First-principles data

| compound | symmetry | system | method | remark | result |
|---|---|---|---|---|---|
| SiO₂ (amorphous) on Ga₂O₃(001) (β phase) | - | O atom (bonded to 3 Ga at 1.82 to 1.95 Å; 5.1 Å into the β-Ga2O3 from the interface) in a stack | HSE06 ΔSCF | atoms' shifts narrowly missed their lab check; one small model of the interface | O 1s core-level shift relative to the mean binding energy inside the β-Ga₂O₃ -0.39 eV |
| cubic aluminum arsenide | - | Hᵢ-O_As associate, charge 0, atom: O with 3 Al at 1.87 to 1.96 Å, part of the defect | HSE06 ΔSCF on r2SCAN geometries | such values missed their lab check; one k-point can split like atoms by about 0.3 eV | O 1s core-level binding energy shift relative to substitutional O on the As site in charge state +1 -0.62 eV |
| amorphous Ta₂O₅ sandwiched between TiN(001) electrodes with 5.2 additional O atoms/nm² | - | O atom (bonded to 1 Al at 1.79 Å and 1 Ta at 1.87 Å with an angle of 144°; bonded to the added Al; 2.0 Å into the amorphous Ta2O5 from the electrode's outer plane) at Al on Ti's site (0.3 Å outside the electrode's outer plane) in a stack | r2SCAN ΔSCF | atoms' shifts narrowly missed their lab check; one small model of the interface | O 1s core-level shift relative to the same atom in the defect-free structure 0.15 eV |
| a-In–Ga–Zn–O with cation ratio In:Ga:Zn = 1:4:1 | - | O atom (neighbours Ga at 1.88 Å (which has 4 O), Ga at 1.90 Å (4 O), Ga at 1.95 Å (2 O); 3.16 Å from the defect) at an O vacancy holding one H (charge -1; as H on metal; the missing O was bonded to 3 Ga; nearest metals Ga at 1.5 Å, Ga at 2.1 Å, Ga at 2.4 Å, Ga at 3.7 Å and Ga at 3.8 Å) | r2SCAN ΔSCF | not checked against measurements; a learned potential made the glass; metals trap two of the electrons, and in HSE06 such forms are almost never as stable as charge +1; without the cell's charged background, about 0.2 eV higher per unit of positive charge | O 1s chemical shift in binding energy, referenced to the average of all O sites in the defect-free film 0.15 eV |
| m-zirconia | - | Y_Zr-Ge_Zr associate, charge -1, atom: O with 1 Ge at 1.85 Å, 1 Zr at 2.15 Å and 1 Y at 2.29 Å, 1.8 Å from the defect | r2SCAN ΔSCF | such values missed their lab check | O 1s BE shift referenced to the same crystallographic site in the pristine host -0.16 eV; O 1s core-level binding energy shift relative to the average over O sites in the perfect crystal -0.38 eV; initial-state contribution to the O 1s core-level shift relative to the same site in the perfect crystal -0.26 eV; final-state contribution to the O 1s core-level shift relative to the same site in the perfect crystal 0.10 eV |
| fluorinated wurtzite ZnO(101̄0) with 11.9 F per nm² | - | O atom (bonded to H and C, and to Zn of the surface; donating an H bond to O) of intact adsorbed MeOH, surface concentration Γ = 0.75 nm⁻² | PBEsol ΔSCF on r2SCAN+rVV10 geometries | not checked against measurements; the surface is metastable, as it has a lower form | O 1s core-level shift relative to O bonded to H and C in gas-phase methanol -0.22 eV |
| Si₄O₅N₂ film on the Si(001) substrate | - | O atom (bonded to 2 Si at 1.60 to 1.72 Å with an angle of 149°; 2.4 Å from the defect's centre; 0.2 Å into the Si from the interface) at interstitial H (charge -1; 0.1 Å into the amorphous Si4O5N2 from the interface) in a stack | r2SCAN ΔSCF on HSE06 geometries | atoms' shifts narrowly missed their lab check; one small model of the interface | O 1s core-level shift relative to the same atom in the defect-free structure -0.77 eV |
| amorphous In-Ga-Zn oxide (In:Ga:Zn = 2:1:3) | - | O atom (neighbours Ga at 1.99 Å (which has 5 O), Zn at 2.03 Å (4 O), Zn at 2.03 Å (4 O), In at 2.22 Å (5 O); 2.44 Å from the defect) at an O vacancy holding one H (charge +1; as H on metal; the missing O was bonded to 3 In and 1 Zn; nearest metals In at 2.0 Å, In at 2.1 Å, Zn at 2.5 Å, In at 2.6 Å and Zn at 3.2 Å) | LAK ΔSCF on r2SCAN geometries | not checked against measurements; a learned potential made the glass; without the cell's charged background, about 0.2 eV higher per unit of positive charge | O 1s chemical shift in binding energy, referenced to the average of all O sites in the defect-free film 0.02 eV |
| HZO | Pc | Ti_Hf-Al_Hf associate, polar orthorhombic phase, Hf and Zr in alternate (001) planes, charge -1, atom: O with 1 Al at 2.01 Å, 2 Zr at 2.14 to 2.30 Å and 1 Ti at 2.26 Å, 2.0 Å from the defect | HSE06 ΔSCF on r2SCAN geometries | such values missed their lab check | O 1s BE shift referenced to the same crystallographic site in the pristine host -0.61 eV; O 1s core-level binding energy shift relative to the average over O sites in the perfect crystal -0.38 eV |
| La₂O₃(0001) (hexagonal, hydroxylated, 10.0 OH/nm²) | - | surface O atom (bonded to 3 La, and to Al of the adsorbate; 0.4 Å below the adsorbate-free surface's top heavy atom) beside the adsorbed product of the step O-H* + O-AlMe2* → (O)2AlMe* + CH4 (earlier: AlMe3 monomer binds at O-H and loses Me as CH4), surface concentration Γ = 0.83 nm⁻² | PBEsol ΔSCF on r2SCAN+rVV10 geometries | its lab check passed, but had no case like this; one of several forms of this termination; the surface is metastable, as it has a lower form; the substrate's O line converged slowly; the product may have lower forms; a little less sure, as it converged slowly | XPS chemical shift of O 1s from the substrate component 0.49 eV |
| SiO₂ film on the Si(111) substrate | - | O atom (bonded to 2 Si at 1.62 to 1.66 Å with an angle of 136°; 3.6 Å from the defect's centre; 0.5 Å into the amorphous SiO2 from the interface) at a Si dangling bond (backed by three Si, a centre of the Pb family) (charge 0; spin moment 1 μB; 1.1 Å into the Si from the interface) in a stack | r2SCAN ΔSCF on HSE06 geometries | atoms' shifts narrowly missed their lab check; one small model of the interface; the mean of any spin-split line | O 1s core-level shift relative to the same atom in the defect-free structure -0.03 eV |
| orthorhombic Hf0.5Zr0.5O2(100) on amorphous SiO2 | - | O atom (bonded to 1 O at 1.46 Å, 2 Hf at 2.10 to 2.29 Å and 1 Zr at 2.21 Å; 2.5 Å from the defect's centre; 2.1 Å into the orthorhombic Hf0.5Zr0.5O2 from the interface) at an O vacancy with added 2 F (charge +2; 0.3 Å into the orthorhombic Hf0.5Zr0.5O2 from the interface) in a stack | r2SCAN ΔSCF on HSE06 geometries | atoms' shifts narrowly missed their lab check; one small model of the interface; the alloy is an ordered stand-in; the defect has rebonded away from its first site; a final state kept from drawing electrons into an empty level | O 1s core-level shift relative to the same atom in the defect-free structure 3.31 eV |
| a-In–Ga–Zn–O with cation ratio In:Ga:Zn = 10:1:1 | - | hydroxyl's O at interstitial H (charge -1; with two electrons trapped on metals) | LAK ΔSCF on r2SCAN geometries | a learned potential made the glass; without the cell's charged background, about 0.2 eV higher per unit of positive charge; most sites may ionize in a larger cell; some sites aren't minima in HSE06; most sites include a lasting rearrangement of the glass; most sites are probably less stable than at charge +1 | O 1s XPS binding-energy shift from the element's mean in the defect-free film (30-site average) 1.41 eV; minimum ΔEB(O 1s) over 30 sites, referenced to the mean for O in the defect-free film 0.53 eV; XPS binding-energy shift of O 1s from the oxygen average in the defect-free film (highest value among 30 sites) 2.33 eV; mean O 1s core-level binding-energy shift over the 7 sites bonded to 2 In (relative to the O mean in the defect-free film) 1.14 eV; ΔBE(O 1s) vs. the defect-free film's O mean, avg. of the 3 sites bonded to 2 In + 1 Ga 1.09 eV; ΔBE(O 1s) vs. the defect-free film's O mean, avg. of the 8 sites bonded to 2 In + 1 Zn 1.49 eV |
| amorphous oxide of In and Ga in the atomic ratio 2:1 | - | O atom (neighbours Ga at 1.84 Å (which has 5 O), In at 2.09 Å (4 O), In at 2.17 Å (5 O); 2.44 Å from the defect) at an O vacancy holding two H (charge 0; as two H on metals; the missing O was bonded to 2 In and 1 Ga; nearest metals Ga at 1.9 Å, In at 2.0 Å, In at 2.1 Å, In at 3.4 Å and In at 3.8 Å) | LAK ΔSCF on r2SCAN geometries | not checked against measurements; a learned potential made the glass; the structure isn't a minimum in HSE06; includes a lasting rearrangement of the glass | O 1s chemical shift in binding energy, referenced to the average of all O sites in the defect-free film -0.20 eV |
| amorphous oxide of In and Zn in the atomic ratio 5:1 | - | O atom (neighbours In at 2.15 Å (which has 5 O), In at 2.19 Å (6 O), In at 2.19 Å (6 O), In at 2.38 Å (6 O); 3.39 Å from the defect) at an O vacancy holding one H (charge +1; as H on metal; the missing O was bonded to 2 In and 1 Zn; nearest metals Zn at 1.9 Å, In at 2.2 Å, In at 2.6 Å, Zn at 2.7 Å and In at 3.3 Å) | LAK ΔSCF on r2SCAN geometries | not checked against measurements; a learned potential made the glass; includes a lasting rearrangement of the glass; without the cell's charged background, about 0.2 eV higher per unit of positive charge | O 1s chemical shift in binding energy, referenced to the average of all O sites in the defect-free film -0.21 eV |
| amorphous SiO2 on amorphous InGaZnO4 (model 2) | - | O atom (bonded to 2 Si at 1.62 to 1.64 Å and 1 In at 2.48 Å; 5.0 Å from the defect's centre; 0.5 Å into the amorphous SiO2 from the interface) at an O vacancy (charge 0; 2.9 Å into the amorphous SiO2 from the interface) in a stack | PBEsol ΔSCF on HSE06 geometries | atoms' shifts narrowly missed their lab check; one small model of the interface; includes a wider rearrangement of the stack; atoms move off their sites; the carrier is trapped on other atoms nearby; includes this model's interface dipole; not converged with the cell's size | core-level shift (CLS) of O 1s from its mean binding energy inside the pristine (defect-free) amorphous InGaZnO₄ 1.93 eV; initial-state component of the O 1s binding-energy shift, referenced to the average peak position inside the pristine a-InGaZnO₄ 0.53 eV |
| Al₂O₃ on (0001)-oriented GaN | - | O atom (bonded to 1 H at 1.00 Å, 1 Al at 1.84 Å and 1 Ga at 1.93 Å; bonded to the added H; 0.8 Å into the amorphous Al2O3 from the interface at the Ga face (0001) of GaN) at an O vacancy with added 2 H (charge +4; 1.7 Å into the amorphous Al2O3 from the interface at the Ga face (0001) of GaN) in a stack | r2SCAN ΔSCF on HSE06 geometries | atoms' shifts narrowly missed their lab check; one small model of the interface; the glass has partly ordered; includes a wider rearrangement of the stack; the passivant doesn't stay bonded at the defect | O 1s core-level shift relative to the same atom in the defect-free structure 3.17 eV |
| a-In–Ga–Zn–O with cation ratio In:Ga:Zn = 1:3:2 | - | O atom (neighbours Ga at 1.91 Å (which has 4 O), Zn at 1.96 Å (4 O), Zn at 2.11 Å (4 O), In at 2.20 Å (5 O); 2.18 Å from the defect) at an O vacancy (charge +2; the missing O was bonded to 3 Ga and 1 Zn; nearest metals Ga at 2.1 Å, Ga at 2.3 Å, Ga at 2.3 Å, Zn at 2.4 Å and Ga at 3.0 Å) | LAK ΔSCF on r2SCAN geometries | not checked against measurements; a learned potential made the glass; without the cell's charged background, about 0.2 eV higher per unit of positive charge | O 1s chemical shift in binding energy, referenced to the average of all O sites in the defect-free film 0.67 eV |
| amorphous Ga-Zn oxide (Ga:Zn = 1:5) | - | O atom (neighbours Zn at 1.92 Å (which has 4 O), Zn at 1.96 Å (4 O), Zn at 2.04 Å (5 O), Zn at 2.07 Å (4 O)), defect-free, quenched sample 3 | HSE06 ΔSCF on r2SCAN geometries | not checked against measurements; a learned potential made the glass | O 1s chemical shift in binding energy, referenced to the average of all O sites in the defect-free film -0.15 eV |
| HfO₂/SiO₂/Si(110) | - | O atom (bonded to 3 Hf at 2.00 to 2.20 Å; 2.7 Å from the defect's centre; 4.8 Å into the amorphous HfO2 from the SiO2/HfO2 interface nearest the channel's lower face) at interstitial H (charge -1; 3.7 Å into the amorphous HfO2 from the SiO2/HfO2 interface nearest the channel's lower face) in a stack | HSE06 ΔSCF | atoms' shifts narrowly missed their lab check; one small model of the interface; includes a wider rearrangement of the stack | O 1s core-level shift relative to the same atom in the defect-free structure -0.16 eV |
| Ga₂O₃ in the amorphous phase | - | O atom (neighbours Ga at 1.86 Å (which has 4 O), Ga at 1.88 Å (4 O), Ga at 1.91 Å (4 O); 3.26 Å from the defect) at an O vacancy holding one H (charge +1; as H on metal; the missing O was bonded to 3 Ga; nearest metals Ga at 1.9 Å, Ga at 2.1 Å, Ga at 2.1 Å, Ga at 3.0 Å and Ga at 3.2 Å) | LAK ΔSCF on r2SCAN geometries | not checked against measurements; a learned potential made the glass; without the cell's charged background, about 0.2 eV higher per unit of positive charge | O 1s chemical shift in binding energy, referenced to the average of all O sites in the defect-free film 0.36 eV |
| OH- and H-passivated Si(100)-2×1 (one of each per dimer, OH lining one side of the row and H the other) | - | O atom (in a molecule with no bond to the surface; bonded to C; accepting 2 H bonds from O) of intact adsorbed benzaldehyde, surface concentration Γ = 0.85 nm⁻² | HSE06 ΔSCF on r2SCAN+rVV10 geometries | not checked against measurements; the surface is metastable, as it has a lower form; at best metastable, as a reacted form is lower; less sure, as electrons probably drifted into a level that the hole pulls down | core-level O 1s binding-energy shift (relative to O bonded to C in gaseous benzaldehyde) -0.20 eV |
| bixbyite In2O3 | Ia-3 | Mg on In's site next to Zr on In's site, charge 0, on the In site with 6 O at 2.18 Å and the In site with 6 O at 2.13 to 2.23 Å, atom: O with 2 In at 2.13 to 2.20 Å, 1 Zr at 2.14 Å and 1 Mg at 2.20 Å, 2.1 Å from the defect | PBEsol ΔSCF on r2SCAN geometries | such values missed their lab check | change in oxygen 1s binding energy from its perfect-crystal value -0.11 eV |
| a-In–Ga–Zn–O with cation ratio In:Ga:Zn = 2:1:2 | - | O atom (neighbours Zn at 2.04 Å (which has 5 O), Zn at 2.04 Å (5 O), In at 2.11 Å (5 O), In at 2.13 Å (6 O)), quenched structure 5, no defects | LAK ΔSCF on r2SCAN geometries | not checked against measurements; a learned potential made the glass | O 1s chemical shift in binding energy, referenced to the average of all O sites in the defect-free film -0.12 eV |
| amorphous In-Ga oxide (In:Ga = 1:2) | - | O atom (neighbours Ga at 1.91 Å (which has 4 O), Ga at 1.95 Å (4 O), In at 2.15 Å (5 O); 1.7 Å from the defect) at an O vacancy (charge +2; the missing O was bonded to 1 In and 2 Ga; nearest metals Ga at 1.8 Å, In at 2.1 Å, Ga at 2.6 Å, Ga at 3.2 Å and In at 3.3 Å) | HSE06 ΔSCF on r2SCAN geometries | not checked against measurements; a learned potential made the glass; includes a lasting rearrangement of the glass; without the cell's charged background, about 0.2 eV higher per unit of positive charge | O 1s chemical shift in binding energy, referenced to the average of all O sites in the defect-free film 0.54 eV |
| a-Al₂O₃/a-InGa₃Zn₂O₈ stack | - | O atom (bonded to 1 Ga at 1.95 Å, 1 W at 1.96 Å and 1 Zn at 2.00 Å; bonded to the added W; 1.6 Å into the amorphous InGa3Zn2O8 from the interface) at W on Ga's site with added H (charge +4; 2.5 Å into the amorphous InGa3Zn2O8 from the interface) in a stack | PBEsol ΔSCF on HSE06 geometries | atoms' shifts narrowly missed their lab check; one small model of the interface; includes a wider rearrangement of the stack; an unsure alignment; a lower structure may be missing | O 1s core-level shift relative to the same atom in the defect-free structure 0.92 eV; ΔEB^initial(O 1s) vs. the same atom without the defect 1.20 eV; final-state component of the O 1s CLS vs. the same atom in the defect-free cell -0.28 eV |
| amorphous oxide of In and Ga in the atomic ratio 1:5 | - | O atom (neighbours Ga at 1.88 Å (which has 5 O), In at 2.01 Å (4 O), In at 2.09 Å (6 O)), quenched structure 7, no defects | r2SCAN ΔSCF | not checked against measurements; a learned potential made the glass | O 1s chemical shift in binding energy, referenced to the average of all O sites in the defect-free film 0.01 eV |
| amorphous oxide of Ga and Zn in the atomic ratio 2:1 | - | O atom (neighbours Ga at 1.86 Å (which has 4 O), Zn at 1.95 Å (3 O), Zn at 2.10 Å (4 O), Zn at 2.13 Å (4 O); 2.48 Å from the defect) at an O vacancy holding one H (charge +1; as H on metal; the missing O was bonded to 2 Ga and 1 Zn; nearest metals Zn at 1.9 Å, Ga at 2.0 Å, Ga at 2.5 Å, Ga at 3.1 Å and Ga at 3.2 Å) | r2SCAN ΔSCF | not checked against measurements; a learned potential made the glass; without the cell's charged background, about 0.2 eV higher per unit of positive charge | O 1s chemical shift in binding energy, referenced to the average of all O sites in the defect-free film 0.55 eV |
| amorphous oxide of Ga and Zn in the atomic ratio 1:2 | - | O atom (of a hydroxyl; neighbours Ga at 2.02 Å (which has 4 O), Zn at 2.03 Å (4 O), Zn at 2.24 Å (5 O); H at 0.970 Å; 0.97 Å from the defect) at an O vacancy holding two H (charge +2; as one H on metal and a hydroxyl; the missing O was bonded to 1 Ga and 3 Zn; nearest metals Ga at 1.7 Å, Zn at 2.3 Å, Zn at 2.8 Å, Zn at 3.0 Å and Zn at 3.4 Å) | LAK ΔSCF on r2SCAN geometries | a learned potential made the glass; without the cell's charged background, about 0.2 eV higher per unit of positive charge | O 1s chemical shift in binding energy, referenced to the average of all O sites in the defect-free film 2.28 eV |
| amorphous oxide of In and Zn in the atomic ratio 1:2 | - | O atom (neighbours Zn at 2.07 Å (which has 3 O), Zn at 2.07 Å (4 O), Zn at 2.11 Å (5 O), Zn at 2.13 Å (5 O), Zn at 2.32 Å (5 O); 2.67 Å from the defect) at an O vacancy (charge 0; the missing O was bonded to 4 Zn; nearest metals Zn at 1.4 Å, Zn at 1.6 Å, Zn at 1.7 Å, Zn at 2.3 Å and Zn at 3.1 Å) | HSE06 ΔSCF on r2SCAN geometries | not checked against measurements; a learned potential made the glass | O 1s chemical shift in binding energy, referenced to the average of all O sites in the defect-free film -0.23 eV |
| anatase TiO₂(001) hydroxylated to 4.7 terminal OH groups/nm² | - | O atom (in C2H8NOTi; bonded to H and Ti) of the adsorbed product of the step (O)2Ti(NMe2)2* + H2O → (O)2Ti(NMe2)(OH)* + HNMe2 (earlier: Ti(NMe2)4 binds at O-H and loses NMe2 as HNMe2, then the grafted group loses NMe2 as HNMe2 to another O-H), surface concentration Γ = 0.78 nm⁻² | PBEsol ΔSCF on r2SCAN+rVV10 geometries | not checked against measurements; the real surface's full reconstruction is left out; one NMe2 had taken a further hydrogen beforehand, which the equation doesn't show; the product may have lower forms | O 1s binding energy shift relative to O bonded to 2 H in gas-phase H₂O -2.36 eV |
| monoclinic HfO₂(001)/amorphous SiO₂ stack | - | O atom (bonded to 3 Hf at 2.05 to 2.14 Å; 0.4 Å from the defect's centre; 3.2 Å into the monoclinic HfO2 from the interface) at an O vacancy (charge +2; 3.5 Å into the monoclinic HfO2 from the interface) in a stack | r2SCAN ΔSCF on HSE06 geometries | atoms' shifts narrowly missed their lab check; one small model of the interface; atoms move off their sites; the defect has rebonded away from its first site | O 1s core-level shift relative to the same atom in the defect-free structure 1.13 eV |